We ran LAK on r2SCAN geometries on a Ga atom (neighbours O at 1.81, 1.81, 1.85 and 1.94 Å; nearest metal Zn at 3.02 Å; 2.34 Å from the defect) at interstitial H (charge +1; as a hydroxyl; nearest metals Ga at 2.3 Å, Zn at 2.6 Å, In at 2.6 Å, Zn at 3.1 Å and Zn at 3.4 Å) in low-density a-InGaZnO4 (ρ = 5.24 g/cm³) (remark: such values missed their lab check; a learned potential made the glass) and found that its ⁷¹Ga C_Q is 22.2 MHz and its ηQ is 0.19.